DFT results

- isolated neutral K–Mo atom pair, lowest electronic state found, head-on collision, by centre-of-mass energy: scalar-relativistic LDA (remark: not checked against measurements) distance of closest approach (at 1000 eV) 0.563 Å, distance of closest approach (at 3000 eV) 0.3856 Å
- rutile TiO2, (101) film at +2% biaxial strain, space group P1, the ideal rutile cell's axes: PBEsol (remark: the same calculation in PBEsol on the r2SCAN+rVV10 structure missed its lab check) optical permittivity along a 6.79, optical permittivity along b 6.84, optical permittivity along c 8.59
- TiSi2 (space group Fddd), Ge on Ti's site, rich limits set by the pure elements or spontaneous vacancies, ignoring other compounds: PBEsol on r2SCAN geometries (remark: not checked against measurements) solution energy (Ti-rich, Ge from bulk Ge) 4.55 eV, solution energy (Si-rich, Ge from bulk Ge) 2.54 eV
- non-crystalline In-Zn oxide of metal composition In:Zn = 1:3, H atom (of a hydroxyl; nearest O at 1.014 and 1.49 Å; its O has Zn at 1.97 Å (which has 4 O), Zn at 1.99 Å (5 O), Zn at 2.02 Å (3 O)) at interstitial H (charge -1; as a hydroxyl; nearest metals Zn at 2.2 Å, Zn at 2.3 Å, Zn at 2.4 Å, Zn at 2.6 Å and In at 2.8 Å): r²SCAN (remark: such values missed their lab check, which had only other elements; a learned potential made the glass; it may ionize in a larger cell; metals trap two of the electrons, and in HSE06 such forms are almost never as stable as charge +1) quadrupole coupling C_Q of ²H 0.161 MHz, field-gradient asymmetry η 0.06
- Sc-doped monoclinic Hf₀.₅Zr₀.₅O₂ (P21/c) with Sc on 12.5% of cation sites and charge-compensating vacancies on 3.12% of O sites, stress-free, one quasi-random Hf14Zr14Sc4O62 cell: r2SCAN+rVV10 monoclinic angle 99.3 degrees, volume per cation site 34.62 Å³
- H at an interstitial site in amorphous In-Ga-Zn oxide (In:Ga:Zn = 1:1:2 at. ratio), mean over O sites bonded to 1 In + 2 Ga + 1 Zn: r²SCAN (remark: a learned potential made the glass; not checked against measurements) energy relative to the average O site (charge +1) 0.30 eV
- first transition state in the aqueous oxidation of the In-As bond of In(OH)2(H2O)-AsH2 (a cluster model of InAs) by H2O2 with H3O⁺, 3 further explicit waters, etchant at 1 mol/L, its parts already together, multistep oxidation; at this point: As-O forms, O-O breaks and 2 H transfers: ωB97M-V/SMD//B3LYP-D4 (remark: probably too high, as this functional overestimates saddles with a long O-O bond) In-As Wiberg bond order (bond to the leaving group) 0.89, intrinsic atomic orbital charge on the central In 1.36 e, intrinsic atomic orbital charge on the leaving As 0.12 e
- an O vacancy with added N near the interface of amorphous SiO2 on amorphous InGaZnO4, 3.3 Å into the amorphous InGaZnO4 from interface 1: TASK (remark: one site in one model; a metastable level in HSE06; the glass itself may hold the carrier; includes a wider rearrangement of the stack; its depth differs with its charge; the same calculation in HSE06 missed its lab check) transition level above valence band of amorphous InGaZnO4 (+2/+1) 0.44 eV